Calculations on InCuSrS3 (Cmcm, no. 63) (-0.5% uniaxial strain parallel to [001]) with PBEsol yield an atomic volume of 20.1 Å^3/atom.
Calculations on GaAg2Cd6 (P-3m1, no. 164) with PET-MAD-S 1.6 (machine-learned potential) yield an elastic stiffness constant C11 of 76.24 GPa, an elastic stiffness constant C12 of 57.69 GPa, an elastic stiffness constant C13 of 46.00 GPa, an elastic stiffness constant C33 of 93.04 GPa and an elastic stiffness constant C44 of 3.06 GPa.
Calculations on TlBa2PCl2 (P-6m2, no. 187) (+1.5% equibiaxial strain in (0001)) with GW (G₀W₀@PBE) yield a calculated band-gap energy of 1.36 eV.
Calculations on Cd3PdPt2LaCa2 (Amm2, no. 38) with PBEsol yield a bulk modulus B0 of 79 GPa.
Calculations on AgMgBa6 (I4/mmm, no. 139) with HSE03 yield an elastic stiffness constant C33 of 17.86 GPa, an elastic stiffness constant C44 of 8.79 GPa, a Poisson's ratio (Voigt–Reuss–Hill average) of 0.217, a polycrystalline longitudinal sound velocity of 2.382 km/s, a transverse wave speed cT in a polycrystalline solid of 1.433 km/s and a Debye characteristic temperature from elastic data of 125.7 K.
With r2SCAN, we obtain for ordered InAs0.5Sb0.5 (Pmn2_1, no. 31) a total-energy difference E − E(ordered Pmc21) of 4.717 meV atom⁻¹.
Calculations on Pb2CdSnTe4 (Imma) (Imma order with 46% unlike pairs) with PET-OMat-S (machine-learned potential) yield an atomic volume of 33.1 Å^3/atom.
Calculations on HgZnCd4Se5Te (Cm, no. 8) (+1.5% uniaxial strain parallel to [001]) with r2SCAN yield a calculated min. direct gap of 0.471 eV.
Calculations on LaNiO3 (P4/mbm) with HSE06 yield a magnetic moment of 0.20 μB/atom.
With MACE-MPA-0 (machine-learned potential), we obtain for HfV2N (Cmc21) (remark: without LO-TO splitting) an ω_max(Γ) of 552 cm⁻¹.
With r2SCAN, we obtain for CuEuAs (I4_1md, no. 109) (remark: doubtful: it includes the strain energy of another functional's geometry) an E_f of -0.97 eV atom⁻¹.
With r²SCAN+D3(BJ), we obtain for C20H14N4 (P-1, no. 2) (pressurized to 3 GPa) a mh* (harmonic average over directions) of 1.552 mₑ.